Sc$_{2}$Mg$_{2}$Zr$_{4}$Nb$_{2}$Al$_{9}$ (space group P-6m2, hexagonal) by r²SCAN -> shear elastic modulus 84 GPa, E-modulus 200 GPa
GdSiBO$_{5}$ (space group P2$_{1}$/c, monoclinic) by r²SCAN (remark: the magnetic order is undecided) -> maximum magnetic moment on an individual atom 6.87 Bohr magnetons, μ$_{0M}$ 0.00 T, energy gain of the FM state over the most stable alternative spin configuration -1 meV per magnetic atom
Li$_{2}$HgIn$_{2}$S$_{5}$ (space group Cm, monoclinic), (71-2)-oriented surface by r²SCAN -> surface energy 0.51 J/m²
Ag2PbTe3 (space group P-3m1) by r2SCAN+rVV10 -> incompressibility 59 GPa
Bi$_{2}$Si$_{3}$S$_{9}$ (space group P6$_{3}$/m, hexagonal) by HSE06+D3 -> heat of formation -0.48 eV/atom
GaAlO$_{3}$ (space group R-3, rhombohedral) by r²SCAN -> density 5.30 g/cm3, decomposition energy ΔE$_{d}$ (compound minus competing phases) 13 meV per atom, cohesion energy 5.68 eV/atom
ThZrO$_{4}$ (space group C2/c, monoclinic) by r²SCAN -> magnetic moment per atom 0.00 μB/atom
Re$_{16}$Al$_{16}$Si$_{15}$As (space group P4mm, tetragonal) by r²SCAN -> heat of formation -0.47 eV/atom